Relaxed structures from a DFT study of Zn at the coincidence interface of Ru(0001) with N-terminated WC-type TaN(0001)

They can include metastable forms and reference structures, such as a clean host or a free molecule. Learned potentials proposed many of the starting structures, and made any amorphous part.

A slab (N52Ru96Ta39Zn), relaxed in r2SCAN with the first 42 atoms held:
188
Lattice="10.8172 0 0 -5.4086 9.368 0 0 0 33.39" pbc="T T F"
Ta 4.583 0.255 13.347
Ta -0.413 1.661 13.347
Ta 8.302 3.828 13.335
Ta 3.303 5.285 13.347
Ta 6.23 6.021 13.335
Ta -1.652 6.719 13.335
Ta 7.492 0.954 13.354
Ta 2.491 2.4 13.387
Ta 5.381 3.136 13.359
Ta 0.409 4.535 13.359
Ta 1.243 7.454 13.354
Ta 4.147 8.16 13.354
Ta -3.725 8.898 13.359
N -2.918 5.523 14.436
N 7.064 2.662 14.49
N -0.89 3.343 14.483
N 4.998 4.857 14.483
N -0.022 6.229 14.49
N 5.84 7.677 14.49
N -2.044 8.369 14.483
N 9.161 0.468 14.593
N 1.214 1.15 14.598
N 4.213 1.919 14.598
N 2.047 4.132 14.598
N 2.891 6.958 14.593
N 0.83 9.143 14.593
Ru 2.39 0.808 16.337
Ru 5.179 0.779 16.27
Ru 7.926 0.835 16.33
Ru -0.256 0.883 16.27
Ru 3.921 3.108 16.337
Ru 1.163 3.284 16.337
Ru 2.551 5.538 16.27
Ru 3.827 7.844 16.33
Ru 1.129 7.889 16.33
Ru 6.608 3.131 16.376
Ru -1.511 3.24 16.385
Ru 5.219 5.446 16.385
Ru -2.918 5.523 16.42
Ru -0.2 5.601 16.376
Ru -4.344 7.837 16.376
Ru -1.644 7.882 16.385
N 9.145 0.488 6.51
N 1.241 1.208 6.515
N 4.154 1.928 6.515
N 7.065 2.648 6.507
N -0.841 3.37 6.507
N 2.074 4.09 6.515
N 4.987 4.812 6.507
N -2.919 5.531 6.499
N -0.006 6.25 6.507
N 2.907 6.973 6.511
N 5.818 7.695 6.507
N -2.087 8.412 6.507
N 0.825 9.133 6.51
Ta 4.567 0.24 7.512
Ta 7.479 0.962 7.509
Ta -0.422 1.685 7.511
Ta 2.49 2.402 7.522
Ta 5.399 3.123 7.512
Ta 8.312 3.844 7.501
Ta 0.411 4.561 7.512
Ta 3.324 5.283 7.512
Ta 6.235 6.008 7.501
Ta -1.67 6.725 7.501
Ta 1.243 7.444 7.509
Ta 4.155 8.17 7.509
Ta -3.749 8.891 7.512
N 9.148 0.476 9.092
N 1.248 1.2 9.1
N 4.151 1.922 9.1
N 7.063 2.636 9.089
N -0.834 3.356 9.09
N 2.074 4.076 9.1
N 4.981 4.8 9.09
N -2.918 5.522 9.081
N 0 6.241 9.089
N 2.905 6.964 9.092
N 5.819 7.689 9.089
N -2.083 8.41 9.09
N 0.828 9.126 9.092
Ta 4.573 0.242 10.469
Ta 7.484 0.959 10.468
Ta -0.419 1.676 10.469
Ta 2.491 2.4 10.486
Ta 5.4 3.123 10.469
Ta 8.315 3.838 10.456
Ta 0.411 4.558 10.469
Ta 3.319 5.282 10.469
Ta 6.233 6.005 10.456
Ta -1.667 6.724 10.456
Ta 1.242 7.445 10.468
Ta 4.155 8.164 10.468
Ta -3.746 8.887 10.469
N -2.918 5.523 11.846
N 9.152 0.469 11.89
N 1.253 1.197 11.896
N 4.152 1.93 11.896
N 7.067 2.638 11.869
N -0.836 3.344 11.866
N 2.068 4.074 11.896
N 4.972 4.809 11.866
N -0.003 6.244 11.869
N 2.897 6.965 11.89
N 5.817 7.686 11.869
N -2.072 8.415 11.866
N 0.832 9.134 11.89
Ru 1.137 1.635 18.403
Ru 3.831 1.611 18.404
Ru 6.527 1.605 18.412
Ru 9.249 1.621 18.407
Ru -0.201 3.958 18.439
Ru 2.504 3.956 18.402
Ru 5.185 3.952 18.439
Ru 1.162 6.294 18.411
Ru 3.845 6.306 18.406
Ru -0.212 8.643 18.406
Ru 2.49 8.645 18.391
Ru -2.921 8.659 18.439
Ru 5.19 8.671 18.41
Ru 7.893 3.96 18.452
Ru -1.561 6.298 18.452
Ru 6.549 6.31 18.452
Ru -0.217 0.847 20.541
Ru 5.189 0.831 20.541
Ru 7.897 0.84 20.535
Ru 2.5 5.519 20.54
Ru 1.138 7.863 20.529
Ru 3.846 7.868 20.529
Ru 2.482 0.841 20.564
Ru -1.568 3.185 20.558
Ru 1.146 3.185 20.564
Ru 3.844 3.171 20.564
Ru 6.552 3.174 20.558
Ru -2.917 5.522 20.571
Ru -0.211 5.528 20.558
Ru 5.2 5.52 20.557
Ru -4.277 7.865 20.558
Ru -1.57 7.861 20.557
Ru 1.137 1.62 22.709
Ru 3.842 1.62 22.71
Ru 6.548 1.616 22.716
Ru 9.248 1.615 22.712
Ru -0.212 3.962 22.703
Ru 2.49 3.964 22.711
Ru 5.192 3.962 22.703
Ru 7.898 3.961 22.711
Ru -1.566 6.306 22.709
Ru 1.14 6.306 22.704
Ru 3.839 6.306 22.699
Ru 6.546 6.307 22.708
Ru -2.919 8.646 22.704
Ru -0.211 8.647 22.703
Ru 2.49 8.647 22.703
Ru 5.191 8.647 22.707
Ru -0.21 0.836 24.827
Ru 2.488 0.839 24.84
Ru 5.187 0.836 24.827
Ru -1.566 3.187 24.829
Ru 1.136 3.181 24.839
Ru 3.84 3.18 24.839
Ru 6.543 3.187 24.831
Ru -0.214 5.523 24.839
Ru 2.488 5.524 24.833
Ru 5.191 5.522 24.837
Ru -4.272 7.865 24.849
Ru -1.57 7.866 24.848
Ru 1.131 7.862 24.826
Ru 3.845 7.86 24.827
Ru 7.897 0.838 24.85
Ru -2.921 5.525 24.852
Ru 1.135 1.622 26.886
Ru 3.843 1.621 26.886
Ru 6.501 1.643 26.895
Ru 9.295 1.645 26.894
Ru -0.215 3.96 26.883
Ru 2.489 3.961 26.881
Ru 5.192 3.957 26.882
Ru 7.898 3.963 26.885
Ru -1.564 6.304 26.886
Ru 1.14 6.308 26.883
Ru 3.839 6.306 26.883
Ru 6.541 6.303 26.886
Ru -2.921 8.65 26.888
Ru -0.218 8.646 26.888
Ru 2.489 8.595 26.892
Ru 5.193 8.644 26.887
Zn 7.902 0.839 28.867

A slab (N52Ru96Ta39Zn), relaxed in r2SCAN with the first 42 atoms held:
188
Lattice="10.8172 0 0 -5.4086 9.368 0 0 0 33.39" pbc="T T F"
Ta 4.583 0.255 13.347
Ta -0.413 1.661 13.347
Ta 8.302 3.828 13.335
Ta 3.303 5.285 13.347
Ta 6.23 6.021 13.335
Ta -1.652 6.719 13.335
Ta 7.492 0.954 13.354
Ta 2.491 2.4 13.387
Ta 5.381 3.136 13.359
Ta 0.409 4.535 13.359
Ta 1.243 7.454 13.354
Ta 4.147 8.16 13.354
Ta -3.725 8.898 13.359
N -2.918 5.523 14.436
N 7.064 2.662 14.49
N -0.89 3.343 14.483
N 4.998 4.857 14.483
N -0.022 6.229 14.49
N 5.84 7.677 14.49
N -2.044 8.369 14.483
N 9.161 0.468 14.593
N 1.214 1.15 14.598
N 4.213 1.919 14.598
N 2.047 4.132 14.598
N 2.891 6.958 14.593
N 0.83 9.143 14.593
Ru 2.39 0.808 16.337
Ru 5.179 0.779 16.27
Ru 7.926 0.835 16.33
Ru -0.256 0.883 16.27
Ru 3.921 3.108 16.337
Ru 1.163 3.284 16.337
Ru 2.551 5.538 16.27
Ru 3.827 7.844 16.33
Ru 1.129 7.889 16.33
Ru 6.608 3.131 16.376
Ru -1.511 3.24 16.385
Ru 5.219 5.446 16.385
Ru -2.918 5.523 16.42
Ru -0.2 5.601 16.376
Ru -4.344 7.837 16.376
Ru -1.644 7.882 16.385
Zn 10.81 0.002 5.251
N 9.243 0.45 6.427
N 1.167 1.131 6.433
N 5.798 7.787 6.424
N 4.14 1.919 6.512
N 7.079 2.635 6.502
N -0.854 3.351 6.512
N 2.055 4.047 6.501
N 4.992 4.817 6.504
N -2.94 5.566 6.484
N -0.008 6.242 6.504
N 2.923 6.962 6.515
N -2.092 8.422 6.512
N 0.872 9.127 6.498
Ta 4.608 0.233 7.497
Ta 7.52 0.965 7.513
Ta 2.472 2.362 7.528
Ta 5.401 3.117 7.505
Ta 8.297 3.884 7.479
Ta 0.418 4.565 7.518
Ta 3.301 5.25 7.497
Ta 6.208 6.039 7.504
Ta -1.662 6.719 7.507
Ta 1.234 7.439 7.513
Ta -0.437 1.751 7.574
Ta 4.106 8.12 7.57
Ta -3.683 8.871 7.572
N 9.128 0.488 9.065
N 1.265 1.211 9.075
N 4.149 1.931 9.1
N 7.054 2.629 9.089
N -0.823 3.359 9.108
N 2.084 4.084 9.097
N 4.989 4.798 9.09
N -2.917 5.509 9.078
N 0 6.242 9.096
N 2.9 6.97 9.109
N 5.819 7.666 9.061
N -2.083 8.403 9.106
N 0.816 9.132 9.091
Ta 4.57 0.244 10.468
Ta 7.477 0.961 10.463
Ta -0.417 1.676 10.47
Ta 2.496 2.404 10.481
Ta 5.399 3.123 10.467
Ta 8.314 3.835 10.453
Ta 0.414 4.559 10.473
Ta 3.322 5.283 10.467
Ta 6.235 5.998 10.451
Ta -1.667 6.721 10.459
Ta 1.24 7.447 10.47
Ta 4.154 8.166 10.468
Ta -3.747 8.885 10.47
N -2.919 5.521 11.845
N 9.151 0.47 11.889
N 1.254 1.197 11.894
N 4.151 1.93 11.895
N 7.068 2.637 11.868
N -0.837 3.344 11.866
N 2.069 4.074 11.895
N 4.973 4.811 11.865
N -0.003 6.244 11.871
N 2.897 6.965 11.89
N 5.818 7.684 11.867
N -2.072 8.415 11.866
N 0.831 9.135 11.89
Ru 1.136 1.634 18.403
Ru 3.83 1.611 18.403
Ru 6.527 1.604 18.411
Ru 9.247 1.62 18.406
Ru -0.201 3.958 18.439
Ru 2.504 3.955 18.403
Ru 5.185 3.952 18.439
Ru 1.161 6.294 18.411
Ru 3.845 6.306 18.406
Ru -0.213 8.642 18.406
Ru 2.49 8.645 18.39
Ru -2.922 8.659 18.439
Ru 5.19 8.67 18.411
Ru 7.892 3.96 18.452
Ru -1.562 6.298 18.452
Ru 6.549 6.31 18.452
Ru -0.216 0.848 20.541
Ru 5.187 0.831 20.542
Ru 7.896 0.839 20.529
Ru 2.5 5.518 20.542
Ru 1.138 7.86 20.53
Ru 3.845 7.865 20.53
Ru 2.482 0.841 20.565
Ru -1.567 3.185 20.558
Ru 1.145 3.185 20.566
Ru 3.843 3.17 20.565
Ru 6.55 3.174 20.559
Ru -2.918 5.522 20.572
Ru -0.211 5.527 20.559
Ru 5.2 5.519 20.559
Ru -4.277 7.864 20.559
Ru -1.571 7.86 20.558
Ru 1.135 1.618 22.712
Ru 3.842 1.618 22.712
Ru 6.546 1.615 22.706
Ru 9.248 1.615 22.702
Ru -0.214 3.96 22.706
Ru 2.489 3.963 22.712
Ru 5.192 3.96 22.706
Ru 7.897 3.959 22.71
Ru -1.565 6.304 22.711
Ru 1.139 6.306 22.706
Ru 3.838 6.306 22.702
Ru 6.544 6.305 22.71
Ru -2.92 8.646 22.706
Ru -0.212 8.646 22.703
Ru 2.489 8.645 22.693
Ru 5.19 8.646 22.706
Ru -0.218 0.837 24.835
Ru 2.487 0.838 24.841
Ru 5.192 0.837 24.835
Ru 7.897 0.836 24.835
Ru -1.568 3.179 24.837
Ru 1.136 3.18 24.84
Ru 3.839 3.179 24.84
Ru 6.543 3.178 24.839
Ru -2.922 5.522 24.841
Ru -0.215 5.522 24.839
Ru 2.487 5.523 24.835
Ru 5.19 5.521 24.837
Ru -4.274 7.865 24.839
Ru -1.569 7.866 24.838
Ru 1.136 7.865 24.835
Ru 3.838 7.864 24.835
Ru 1.137 1.619 26.887
Ru 3.839 1.62 26.887
Ru 6.547 1.617 26.884
Ru 9.249 1.617 26.884
Ru -0.215 3.961 26.883
Ru 2.488 3.96 26.887
Ru 5.192 3.959 26.883
Ru 7.897 3.958 26.881
Ru -1.567 6.304 26.881
Ru 1.137 6.306 26.884
Ru 3.84 6.303 26.884
Ru 6.543 6.303 26.881
Ru -2.922 8.646 26.884
Ru -0.215 8.645 26.884
Ru 2.488 8.645 26.881
Ru 5.19 8.644 26.884
